Compound; Functional; Remark; Activation barrier from the adsorbed reactant [eV]
PH* dissociation to H* and P* on the Mo(110) surface; optB88-vdW//rev-vdW-DF2; the same calculation in rev-vdW-DF2 missed its lab check; 0.17